clean W(110) surface, Cl atom (bonded to 3 W of the surface; one of 4 alike) of reacted SnCl4 (split into Sn (on W) and 4 × Cl (on W)), coverage = 0.88/nm2 by RPBE ΔSCF on r2SCAN+rVV10 geometries (remark: its lab check passed, but had no case like this; other products may be lower) → binding energy of the Cl 2p3/2 photoemission line (zero at the Fermi level, calibrated using one measured line) 199.61 eV
hydroxylated monoclinic ZrO2(-111) surface (4.5 bridging OH/nm²), Cl atom (bonded to Zr of the surface; accepting an H bond from O) of intact adsorbed Si(nPr)Cl3, coverage = 0.75/nm2 by r2SCAN ΔSCF on r2SCAN+rVV10 geometries (remark: its lab check passed, but had no case like this; partly dissociated, with a bond stretched by over 18%; at best metastable, as a reacted form is lower; a bond of the surface opens) → Cl 2p3/2 BE (vs. E_vac of the adsorbate-free surface, one-point calibration to experiment) 203.17 eV
hydroxylated anatase TiO2(001) slab with 4.7 terminally bound OH per nm² of surface, Cl atom (in ClHOTi; bonded to Ti) of the adsorbed product of the step (O)2TiCl2* + H2O → (O)2TiCl(OH)* + HCl (earlier: TiCl4 binds at O-H and loses Cl as HCl, then the grafted group loses Cl as HCl to another O-H), coverage = 0.78/nm2 by r2SCAN ΔSCF on r2SCAN+rVV10 geometries (remark: its lab check passed, but had no case like this; the real surface's full reconstruction is left out; the product may have lower forms) → Cl 2p3/2 BE (vs. E_vac of the adsorbate-free surface, one-point calibration to experiment) 204.21 eV
bare monoclinic HfO2(-111), Cl atom (in Cl5W; bonded to W; Cl-W 2.26 Å; one of 2 alike) of reacted WCl6 (split into Cl5W (on Hf and O) and Cl (on Hf)), coverage 0.76 per nm² by HSE06 ΔSCF on r2SCAN+rVV10 geometries (remark: its lab check passed, but had no case like this; other products may be lower; less sure, as electrons probably drifted into a level that the hole pulls down) → Cl 2p3/2 BE (vs. E_vac of the adsorbate-free surface, one-point calibration to experiment) 204.66 eV
clean Pt(111) surface, Cl atom (in Cl2Si; bonded to Si; one of 2 alike) of reacted SiH2Cl2 (split into Cl2Si (on Pt) and 2 × H (on Pt)), coverage = 0.94/nm2 by r2SCAN ΔSCF on r2SCAN+rVV10 geometries (remark: its lab check passed, but had no case like this; other products may be lower) → binding energy of the Cl 2p3/2 photoemission line (zero at the Fermi level, calibrated using one measured line) 198.73 eV
bare Ge(100) in the p(2×2) buckled-dimer reconstruction, Cl atom (bonded to B, and to Ge of the surface) of intact adsorbed BCl3, coverage = 0.78/nm2 by HSE06 ΔSCF on r2SCAN+rVV10 geometries (remark: its lab check passed, but had no case like this; partly dissociated, with a bond stretched by over 18%; at best metastable, as a reacted form is lower) → Cl 2p3/2 BE (vs. E_vac of the adsorbate-free surface, one-point calibration to experiment) 203.51 eV
pristine TiN (100) facet, Cl atom (bonded to Ti of the surface) of the adsorbed product of the step BCl3 → BCl2* + Cl*, coverage = 0.86/nm2 by RPBE ΔSCF on r2SCAN+rVV10 geometries (remark: its lab check passed, but had no case like this; the product may have lower forms) → binding energy of the Cl 2p3/2 photoemission line (zero at the Fermi level, calibrated using one measured line) 198.02 eV
Si(111) with a full monolayer of F, one bound to each top Si atom, Cl atom (in C2H6AlCl; bonded to Al, and to Si of the surface) of reacted AlMe2Cl (turned into C2H6AlClF (with F from the slab, on Si)), coverage = 0.87/nm2 by r2SCAN ΔSCF on r2SCAN+rVV10 geometries (remark: its lab check passed, but had no case like this; an idealized termination; other products may be lower) → Cl 2p3/2 BE (vs. E_vac of the adsorbate-free surface, one-point calibration to experiment) 206.03 eV